r²SCAN gives hexagonal SiC (carborundum) (P6₃mc, #186) (4H polytype, in shear on (11-22) along [11-2-3], other stresses relaxed) a distance between the Si-C neighbours that the load stretches most (at 0% shear strain) of 1.885 Å, a distance between the Si-C neighbours that the load stretches most (at 1.4% shear strain) of 1.891 Å, a distance between the Si-C neighbours that the load stretches most (at 3.5% shear strain) of 1.901 Å, a distance between the Si-C neighbours that the load stretches most (at 7% shear strain) of 1.920 Å, a distance between the Si-C neighbours that the load stretches most (at 10.5% shear strain) of 1.942 Å and a distance between the Si-C neighbours that the load stretches most (at 14% shear strain) of 1.967 Å.